In3NaP2Se2 (space group P-4m2, no. 115) by DFT (PBEsol) (remark: without LO-TO splitting) => highest zone-center phonon frequency 322 cm⁻¹
CuGeRh2 (space group Fm-3m, no. 225) by DFT (PBEsol) (remark: without LO-TO splitting) => highest zone-center phonon frequency 234 cm⁻¹
Cd4SSeTe2 (space group R3m), -0.5% biaxial strain in the (0001) plane by r2SCAN meta-GGA (remark: without LO-TO splitting) => highest zone-center phonon frequency 268 cm⁻¹
Cd3S3TeZn (space group P3m1, no. 156), (0001) biaxial strain, ε = +1.5% by Stillinger-Weber (force field) (remark: without LO-TO splitting) => highest zone-center phonon frequency 442 cm⁻¹
ordered In0.75Al0.25As (space group P3m1, no. 156), (0001) biaxial strain, ε = +1.5% by DFT-LDA (remark: without LO-TO splitting) => highest zone-center phonon frequency 346 cm⁻¹
NiRuY2Zn (space group Imm2, no. 44) by DFT (PBEsol) (remark: without LO-TO splitting) => highest zone-center phonon frequency 212 cm⁻¹
Mn2N (space group Pnnm, no. 58) by PET-OMat-S (machine-learned potential) (remark: without LO-TO splitting) => highest zone-center phonon frequency 524 cm⁻¹
Rh3Sn (space group I4/mmm, no. 139), (100) biaxial strain, ε = -3% by SevenNet-l3i5 (machine-learned potential) (remark: without LO-TO splitting) => highest zone-center phonon frequency 201 cm⁻¹
AlCaMg (space group P4/nmm, no. 129), at p = 2 GPa by r2SCAN meta-GGA (remark: without LO-TO splitting) => highest zone-center phonon frequency 281 cm⁻¹
ordered Cd0.8Zn0.2S (space group I-4m2, no. 119) by Stillinger-Weber (force field) (remark: without LO-TO splitting) => highest zone-center phonon frequency 437 cm⁻¹
Sr6AuN (space group C2/m) by DFT-LDA (remark: without LO-TO splitting) => highest zone-center phonon frequency 296 cm⁻¹
AuCoHfZn (space group F-43m, no. 216) by DFT (PBEsol) (remark: not the ground state; without LO-TO splitting) => highest zone-center phonon frequency 163 cm⁻¹